- SrY4In5 (space group P4/mmm), (110) surface, 8.0 Å film: WC (remark: doubtful: it includes the strain energy of another functional's geometry) surface energy 0.97 J/m2